Calculated properties

With Boltzmann equation in r2SCAN+rVV10, with Cd's mass set to 159.3, we obtain for CdAlSbS (R3m) (temperature: 300, mass of: Cd, mass: 159.3) a relative coherence contribution to the lattice thermal conductivity at 300 K (BTE, r2SCAN, one element's mass changed) of 0.57 %, a 4-phonon to total scattering rate ratio τ_4ph⁻¹/τ_tot⁻¹ for heat-carrying modes with one element's mass rescaled (phonon BTE, r2SCAN, 300 K) of 20.2 %, a phonon MFP at 50% κ_L accumulation at 300 K from the r2SCAN BTE with the atomic mass of one element modified of 77.3 nm, a κ_L along a at 300 K (BTE, r2SCAN, one element's mass modified) of 9.81 W/(m·K), a b-axis lattice thermal conductivity at 300 K (BTE, r2SCAN) with the atomic mass of one element changed of 9.81 W/(m·K) and a phonon thermal conductivity in the c direction at 300 K from the BTE with r2SCAN force constants and one element assigned a different mass of 7.60 W/(m·K).
Calculations on ZnAlSbSe (R3m) (temperature: 300, mass of: Se, mass: 127.6) with Boltzmann equation in r2SCAN+rVV10, with Se's mass set to 127.6 yield a relative coherence contribution to the lattice thermal conductivity at 300 K (BTE, r2SCAN, one element's mass changed) of 0.86 %, a 4-phonon to total scattering rate ratio τ_4ph⁻¹/τ_tot⁻¹ for heat-carrying modes with one element's mass rescaled (phonon BTE, r2SCAN, 300 K) of 11.7 %, a phonon MFP at 50% κ_L accumulation at 300 K from the r2SCAN BTE with the atomic mass of one element modified of 73.9 nm, a κ_L along a at 300 K (BTE, r2SCAN, one element's mass modified) of 7.96 W/(m·K), a b-axis lattice thermal conductivity at 300 K (BTE, r2SCAN) with the atomic mass of one element changed of 7.96 W/(m·K) and a phonon thermal conductivity in the c direction at 300 K from the BTE with r2SCAN force constants and one element assigned a different mass of 9.65 W/(m·K).
Calculations on chalcopyrite AlCuS2 (temperature: 300, mass of: Cu, mass: 27.0) with Boltzmann equation in r2SCAN, with Cu's mass set to 27 yield a relative coherence contribution to the lattice thermal conductivity at 300 K (BTE, r2SCAN, one element's mass changed) of 1.49 %, a 4-phonon to total scattering rate ratio τ_4ph⁻¹/τ_tot⁻¹ for heat-carrying modes with one element's mass rescaled (phonon BTE, r2SCAN, 300 K) of 13.1 %, a phonon MFP at 50% κ_L accumulation at 300 K from the r2SCAN BTE with the atomic mass of one element modified of 202.0 nm, a κ_L along a at 300 K (BTE, r2SCAN, one element's mass modified) of 12.64 W/(m·K), a b-axis lattice thermal conductivity at 300 K (BTE, r2SCAN) with the atomic mass of one element changed of 12.64 W/(m·K) and a phonon thermal conductivity in the c direction at 300 K from the BTE with r2SCAN force constants and one element assigned a different mass of 13.44 W/(m·K).
Calculations on Lu4Sr3O9 (R3) (temperature: 300, mass of: Sr, mass: 137.3) with Boltzmann equation in r2SCAN, with Sr's mass set to 137.3 yield a relative coherence contribution to the lattice thermal conductivity at 300 K (BTE, r2SCAN, one element's mass changed) of 12.31 %, a 4-phonon to total scattering rate ratio τ_4ph⁻¹/τ_tot⁻¹ for heat-carrying modes with one element's mass rescaled (phonon BTE, r2SCAN, 300 K) of 11.5 %, a phonon MFP at 50% κ_L accumulation at 300 K from the r2SCAN BTE with the atomic mass of one element modified of 78.7 nm, a κ_L along a at 300 K (BTE, r2SCAN, one element's mass modified) of 3.47 W/(m·K), a b-axis lattice thermal conductivity at 300 K (BTE, r2SCAN) with the atomic mass of one element changed of 3.47 W/(m·K) and a phonon thermal conductivity in the c direction at 300 K from the BTE with r2SCAN force constants and one element assigned a different mass of 3.33 W/(m·K).
Calculations on chalcopyrite BeSiP2 (temperature: 300, mass of: Be, mass: 112.0) with Boltzmann equation in r2SCAN, with Be's mass set to 112 yield a relative coherence contribution to the lattice thermal conductivity at 300 K (BTE, r2SCAN, one element's mass changed) of 0.34 %, a 4-phonon to total scattering rate ratio τ_4ph⁻¹/τ_tot⁻¹ for heat-carrying modes with one element's mass rescaled (phonon BTE, r2SCAN, 300 K) of 6.3 %, a phonon MFP at 50% κ_L accumulation at 300 K from the r2SCAN BTE with the atomic mass of one element modified of 879.7 nm, a κ_L along a at 300 K (BTE, r2SCAN, one element's mass modified) of 39.84 W/(m·K), a b-axis lattice thermal conductivity at 300 K (BTE, r2SCAN) with the atomic mass of one element changed of 39.84 W/(m·K) and a phonon thermal conductivity in the c direction at 300 K from the BTE with r2SCAN force constants and one element assigned a different mass of 42.87 W/(m·K).
With Boltzmann equation in r2SCAN, with Mg's mass set to 65.4, we obtain for ilmenite-type MgGeO3 (temperature: 300, grain: 20, mass of: Mg, mass: 65.4) a relative coherence contribution to the lattice thermal conductivity at 300 K (BTE, r2SCAN, one element's mass changed) of 2.00 %, a 4-phonon to total scattering rate ratio τ_4ph⁻¹/τ_tot⁻¹ for heat-carrying modes with one element's mass rescaled (phonon BTE, r2SCAN, 300 K) of 4.0 %, a phonon MFP at 50% κ_L accumulation at 300 K from the r2SCAN BTE with the atomic mass of one element modified of 68.8 nm, a κ_L along a at 300 K (BTE, r2SCAN, one element's mass modified) of 16.00 W/(m·K), a b-axis lattice thermal conductivity at 300 K (BTE, r2SCAN) with the atomic mass of one element changed of 16.00 W/(m·K) and a phonon thermal conductivity in the c direction at 300 K from the BTE with r2SCAN force constants and one element assigned a different mass of 13.87 W/(m·K).
With Boltzmann equation in r2SCAN+rVV10, with Mg's mass set to 65.4, we obtain for Mg2TeSe (R3m) (temperature: 300, mass of: Mg, mass: 65.4) a relative coherence contribution to the lattice thermal conductivity at 300 K (BTE, r2SCAN, one element's mass changed) of 0.64 %, a 4-phonon to total scattering rate ratio τ_4ph⁻¹/τ_tot⁻¹ for heat-carrying modes with one element's mass rescaled (phonon BTE, r2SCAN, 300 K) of 15.1 %, a phonon MFP at 50% κ_L accumulation at 300 K from the r2SCAN BTE with the atomic mass of one element modified of 74.4 nm, a κ_L along a at 300 K (BTE, r2SCAN, one element's mass modified) of 9.57 W/(m·K), a b-axis lattice thermal conductivity at 300 K (BTE, r2SCAN) with the atomic mass of one element changed of 9.57 W/(m·K) and a phonon thermal conductivity in the c direction at 300 K from the BTE with r2SCAN force constants and one element assigned a different mass of 7.87 W/(m·K).
With Boltzmann equation in r2SCAN+rVV10, with Al's mass set to 112.4, we obtain for defect chalcopyrite Al2CdTe4 (temperature: 300, mass of: Al, mass: 112.4) a relative coherence contribution to the lattice thermal conductivity at 300 K (BTE, r2SCAN, one element's mass changed) of 1.00 %, a 4-phonon to total scattering rate ratio τ_4ph⁻¹/τ_tot⁻¹ for heat-carrying modes with one element's mass rescaled (phonon BTE, r2SCAN, 300 K) of 11.0 %, a phonon MFP at 50% κ_L accumulation at 300 K from the r2SCAN BTE with the atomic mass of one element modified of 83.9 nm, a κ_L along a at 300 K (BTE, r2SCAN, one element's mass modified) of 3.40 W/(m·K), a b-axis lattice thermal conductivity at 300 K (BTE, r2SCAN) with the atomic mass of one element changed of 3.40 W/(m·K) and a phonon thermal conductivity in the c direction at 300 K from the BTE with r2SCAN force constants and one element assigned a different mass of 4.15 W/(m·K).
With Boltzmann equation in r2SCAN, with O's mass set to 64, we obtain for AuBaO2 (C2/m) (temperature: 300, mass of: O, mass: 64.0) a relative coherence contribution to the lattice thermal conductivity at 300 K (BTE, r2SCAN, one element's mass changed) of 7.78 %, a 4-phonon to total scattering rate ratio τ_4ph⁻¹/τ_tot⁻¹ for heat-carrying modes with one element's mass rescaled (phonon BTE, r2SCAN, 300 K) of 10.4 %, a phonon MFP at 50% κ_L accumulation at 300 K from the r2SCAN BTE with the atomic mass of one element modified of 8.9 nm, a κ_L along a at 300 K (BTE, r2SCAN, one element's mass modified) of 3.54 W/(m·K), a b-axis lattice thermal conductivity at 300 K (BTE, r2SCAN) with the atomic mass of one element changed of 1.79 W/(m·K) and a phonon thermal conductivity in the c direction at 300 K from the BTE with r2SCAN force constants and one element assigned a different mass of 1.97 W/(m·K).
With Boltzmann equation in r2SCAN, with Pb's mass set to 118.7, we obtain for Pb2Ni2NbSc (R3m) (temperature: 300, mass of: Pb, mass: 118.7) a relative coherence contribution to the lattice thermal conductivity at 300 K (BTE, r2SCAN, one element's mass changed) of 1.25 %, a 4-phonon to total scattering rate ratio τ_4ph⁻¹/τ_tot⁻¹ for heat-carrying modes with one element's mass rescaled (phonon BTE, r2SCAN, 300 K) of 3.3 %, a phonon MFP at 50% κ_L accumulation at 300 K from the r2SCAN BTE with the atomic mass of one element modified of 56.6 nm, a κ_L along a at 300 K (BTE, r2SCAN, one element's mass modified) of 9.41 W/(m·K), a b-axis lattice thermal conductivity at 300 K (BTE, r2SCAN) with the atomic mass of one element changed of 9.41 W/(m·K) and a phonon thermal conductivity in the c direction at 300 K from the BTE with r2SCAN force constants and one element assigned a different mass of 8.48 W/(m·K).
Calculations on Al2Zn2S5 (C2) (temperature: 300, grain: 20, mass of: Al, mass: 65.4) with Boltzmann equation in r2SCAN, with Al's mass set to 65.4 yield a relative coherence contribution to the lattice thermal conductivity at 300 K (BTE, r2SCAN, one element's mass changed) of 1.06 %, a 4-phonon to total scattering rate ratio τ_4ph⁻¹/τ_tot⁻¹ for heat-carrying modes with one element's mass rescaled (phonon BTE, r2SCAN, 300 K) of 7.1 %, a phonon MFP at 50% κ_L accumulation at 300 K from the r2SCAN BTE with the atomic mass of one element modified of 166.5 nm, a κ_L along a at 300 K (BTE, r2SCAN, one element's mass modified) of 11.51 W/(m·K), a b-axis lattice thermal conductivity at 300 K (BTE, r2SCAN) with the atomic mass of one element changed of 9.05 W/(m·K) and a phonon thermal conductivity in the c direction at 300 K from the BTE with r2SCAN force constants and one element assigned a different mass of 10.72 W/(m·K).